{"compound": "C18Br6", "space_group": "Fdd2, orthorhombic", "system": "P = 3 GPa", "method": "r2SCAN+D3(BJ)", "maximum first-shell bond length around carbon [Å]": 1.383, "relative volume variation [%]": -14.53}
{"compound": "TbPtC2", "space_group": "Amm2, orthorhombic", "method": "GGA-PBEsol", "maximum first-shell bond length around carbon [Å]": 1.373}
{"compound": "C22H18O2", "space_group": "P-1, triclinic", "system": "P = 2 GPa", "method": "rVV10", "maximum first-shell bond length around carbon [Å]": 1.518, "relative volume variation [%]": -10.02}
{"compound": "ZrNbCN", "space_group": "Pmma, orthorhombic", "system": "(001) biaxial strain, ε = +1%", "method": "r²SCAN", "maximum first-shell bond length around carbon [Å]": 2.313, "strain perpendicular to the (001) plane [%]": -0.554}
{"compound": "Ti2TaMoC3", "space_group": "P-1", "system": "-0.5% biaxial strain in the (010) plane", "method": "r²SCAN", "maximum first-shell bond length around carbon [Å]": 2.234, "strain perpendicular to the (010) plane [%]": 0.336}
{"compound": "C19Cr2Fe3O19Sb2", "space_group": "P-1, triclinic", "method": "r2SCAN+rVV10", "maximum first-shell bond length around carbon [Å]": 1.148}
{"compound": "CBr2Se4", "space_group": "Pna2_1, orthorhombic", "system": "-1.5% strain applied along the [010] axis", "method": "HSE06+D3", "maximum first-shell bond length around carbon [Å]": 1.849, "mean strain normal to the load axis [%]": 0.358}
{"compound": "C2H3N", "space_group": "P2_1/c, monoclinic", "system": "P = 1.5 GPa", "method": "r2SCAN+D3(BJ)", "maximum first-shell bond length around carbon [Å]": 1.154, "relative volume variation [%]": -9.358}
{"compound": "Cr2C", "space_group": "Fddd, orthorhombic", "system": "(001) biaxial strain, ε = -1.5%", "method": "r²SCAN", "maximum first-shell bond length around carbon [Å]": 2.153, "strain perpendicular to the (001) plane [%]": 1.103}
{"compound": "CS2", "space_group": "Pbcn, orthorhombic", "system": "P = 1.5 GPa", "method": "HSE06+D3", "maximum first-shell bond length around carbon [Å]": 1.539, "relative volume variation [%]": -20.41}
{"compound": "C2H6Se6", "space_group": "P2_1/c, monoclinic", "system": "P = 4 GPa", "method": "r2SCAN+D3(BJ)", "maximum first-shell bond length around carbon [Å]": 1.433, "relative volume variation [%]": -22.41}
{"compound": "YCrFeCoC", "space_group": "Pmmm, orthorhombic", "method": "GGA-PBEsol", "maximum first-shell bond length around carbon [Å]": 1.985}
{"compound": "C4H5F3O3", "space_group": "P-1, triclinic", "system": "P = 6 GPa", "method": "HSE06+D3", "maximum first-shell bond length around carbon [Å]": 1.522, "relative volume variation [%]": -19.01}
{"compound": "C10H12O8", "space_group": "P-1, triclinic", "system": "P = 3 GPa", "method": "r2SCAN+D3(BJ)", "maximum first-shell bond length around carbon [Å]": 1.489, "relative volume variation [%]": -13.12}
{"compound": "C4H8N2O2Se", "space_group": "P-1, triclinic", "method": "HSE06+D3", "maximum first-shell bond length around carbon [Å]": 1.394}
{"compound": "C20H17N3O3", "space_group": "P1, triclinic", "system": "P = 1.5 GPa", "method": "rVV10", "maximum first-shell bond length around carbon [Å]": 1.505, "relative volume variation [%]": -8.116}
{"compound": "C3Si7", "space_group": "Cm, monoclinic", "system": "(001) biaxial strain, ε = +1.6%", "method": "r²SCAN", "maximum first-shell bond length around carbon [Å]": 2.034, "strain perpendicular to the (001) plane [%]": -0.860}
{"compound": "C26H16O2", "space_group": "P2_1/c, monoclinic", "system": "(010) biaxial strain, ε = +3%", "method": "r2SCAN+D3(BJ)", "maximum first-shell bond length around carbon [Å]": 1.446}
{"compound": "Mo2Cr2C3", "space_group": "C2/m, monoclinic", "system": "-1.5% strain applied along the [010] axis", "method": "r²SCAN", "maximum first-shell bond length around carbon [Å]": 2.177, "mean strain normal to the load axis [%]": 0.355}
{"compound": "C8H20AsLiO4", "space_group": "C2/c, monoclinic", "system": "P = 9 GPa", "method": "r2SCAN+D3(BJ)", "maximum first-shell bond length around carbon [Å]": 1.097, "relative volume variation [%]": -27.52}
{"compound": "Zr2Ti2MoC4", "space_group": "Cm", "system": "-3% biaxial strain in the (001) plane", "method": "r²SCAN", "maximum first-shell bond length around carbon [Å]": 2.347, "strain perpendicular to the (001) plane [%]": 1.537}
{"compound": "C6H4F4Br2P2", "space_group": "P-1, triclinic", "system": "P = 3 GPa", "method": "HSE06+D3", "maximum first-shell bond length around carbon [Å]": 1.341, "relative volume variation [%]": -18.89}
{"compound": "alpha-Mg2C3", "method": "HSE06", "maximum first-shell bond length around carbon [Å]": 1.320}
{"compound": "C12H7NO3", "space_group": "P-1, triclinic", "method": "HSE06+D3", "maximum first-shell bond length around carbon [Å]": 1.447}